Simulation summary

Crystal & Case & Theory & Remark & Quadrupole coupling C_Q of ⁷¹Ga [MHz] & Field-gradient asymmetry η \\
\hline
low-density amorphous structure of InGaZnO4 at 5.24 grams per cubic centimetre & Ga atom (neighbours O at 1.75, 1.80 and 1.80 Å; nearest metal Zn at 2.78 Å; 2.29 Å from the defect) at an O vacancy (charge +2; the missing O was bonded to 2 Ga and 1 Zn; nearest metals Ga at 2.3 Å, Ga at 2.8 Å, Zn at 3.4 Å and In at 4.0 Å) & HSE06 on r2SCAN geometries & such values missed their lab check; a learned potential made the glass & 62.4 & 0.20 \\